Computed values

Formula & Space group & Theory & Remark & Result \\
\hline
Sn1 Sr3 Te4 & #123 & r2SCAN+rVV10 & - & B/G ratio 1.67; longitudinal speed of sound 3.66 km s⁻¹; transverse speed of sound 2.11 km s⁻¹; mean sound velocity v_m 2.35 km s⁻¹; θ_Debye 212 K; glass limit of κ_lat 0.40 W m-1 K-1 \\
Li1 Na1 O2 Pd1 & #44 & r²SCAN & - & electron effective mass m* 1.20 mₑ \\
F6 Pt1 Sn1 & #12 & r2SCAN+rVV10 & - & distance to the convex hull 91 meV atom⁻¹; cohesive energy (E_coh) 3.90 eV/atom; ρ 6.27 g/cc; formation energy with SOC -2.034 eV/atom \\
AcMgHgH & P4/nmm & r²SCAN & - & volume-normalized absorption cross section of a small nanosphere in water (400–700 nm) 15 μm²/μm³; volume-normalized absorption cross section of a small nanosphere in water (700–1350 nm) 11 μm²/μm³ \\
BaCuAlP2 & Cmme & r²SCAN & - & electron effective mass m_n* (density of states) 0.32 mₑ; conduction-band effective DOS at room temperature 4.6e+18 cm^-3; CB1–CB2 separation 0.12 eV; effective mass of a hole (m*_h) 0.56 mₑ; DOS effective mass m*_DOS (holes) 0.63 mₑ; VB effective density of states at room temperature 1.2e+19 cm^-3 \\
La2Ir2Ge2C & C2/m & r²SCAN & - & magnitude of e²qQ/h at the Ge site 47.0 MHz; highest ν_NQR(Ge) 7.62 MHz; electric field gradient V_zz at C -3.38 ×10²¹ V/m²; (V_xx − V_yy)/V_zz at the C site 0.00 \\
Fe2 Ga1 In1 Ir2 Ti2 & #115 & r²SCAN & metallic, and in good metals electrons carry most of the heat & B/G ratio 2.78; longitudinal speed of sound 4.88 km s⁻¹; transverse speed of sound 2.41 km s⁻¹; mean sound velocity v_m 2.70 km s⁻¹; θ_Debye 329 K; glass limit of κ_lat 0.90 W m-1 K-1 \\
Co2 Ga1 Hf2 & #71 & r²SCAN & metallic, and in good metals electrons carry most of the heat & B/G ratio 2.50; longitudinal speed of sound 4.54 km s⁻¹; transverse speed of sound 2.32 km s⁻¹; mean sound velocity v_m 2.60 km s⁻¹; θ_Debye 310 K; glass limit of κ_lat 0.82 W m-1 K-1 \\
Ba2 Cu3 Ga1 Sn4 & #115 & r²SCAN & - & ρλ product along the least favorable axis 47.0 ×10⁻¹⁶ Ω m² \\
antifluorite Be2B & Fm-3m & r²SCAN & - & average QTAIM atomic volume of Be 1.9 Å3; average QTAIM atomic volume of B 20.0 Å3 \\
Tl2Cu(CO3)2 & P21/c & r2SCAN+U & - & average spin moment per Cu atom including induced moments 1 μ_B \\
ZnMn3O7 & R-3 & r2SCAN+U & - & K_0 115 GPa \\
C11H13ON4Cl & #1 & HSE06 & - & calculated minimum direct energy gap 4.28 eV; calculated band gap with SOC 4.13 eV \\
HfNb3O6 & R-3 & r²SCAN & - & electric field gradient V_zz at Hf 10.7 ×10²¹ V/m²; (V_xx − V_yy)/V_zz at the Hf site 0.00; magnitude of e²qQ/h at the Hf site 870 MHz; highest ν_NQR(Hf) 186 MHz; electric field gradient V_zz at Nb 5.14 ×10²¹ V/m²; (V_xx − V_yy)/V_zz at the Nb site 0.59 \\
Cr3 Fr1 S5 & #12 & r²SCAN & - & distance to the convex hull 0.0 meV atom⁻¹; ρ 4.84 g/cc; formation energy with SOC -1.149 eV/atom \\
ScFe2Ga2C & P4/mmm & r²SCAN & - & intensity reflection coefficient at 450 nm 45 %; intensity reflection coefficient at 550 nm 42 %; intensity reflection coefficient at 633 nm 45 %; intensity reflection coefficient at 650 nm 46 % \\